Computed values

## pristine Pd(111), C atom (bonded to O and 2 C, and to Pd of the surface; C-O 1.34 Å, C-C 1.43 to 1.49 Å, C-surface Pd 2.23 Å) of intact adsorbed acetylacetone (enol), adsorbate coverage of 0.95 per nm²
r2SCAN+rVV10 results
height above the adsorbate-free surface's top heavy atom: 2.3 Å

## Si3N4(10-10) (β phase, NH2: 4.5 nm⁻², NH: 4.5 nm⁻²), Si atom (bonded to 2 H and 2 Cl, and to 2 N of the surface) of intact adsorbed SiH2Cl2, adsorbate coverage of 0.76 per nm²
r2SCAN+rVV10 results
height above the adsorbate-free surface's top heavy atom: 0.7 Å

## Ge(100)-p(2×2) (clean, buckled dimers), N atom (in C8H24N4Ta; bonded to 2 C and Ta; N-C 1.44 to 1.46 Å, N-Ta 2.00 Å; one of 3 alike) of reacted Ta(NMe2)5 (split into C8H24N4Ta (on Ge) and C2H6N (on Ge)), adsorbate coverage of 0.78 per nm²
r2SCAN+rVV10 results
remark: other products may be lower
height above the adsorbate-free surface's top heavy atom: 2.0 Å

## bare α-Al2O3(0001), F atom (in F3S; bonded to S; F-S 1.60 Å) of reacted SF4 (split into F3S (on O) and F (on Al)), coverage 0.73 per nm²
r2SCAN+rVV10 results
remark: other products may be lower
height above the adsorbate-free surface's top heavy atom: 3.5 Å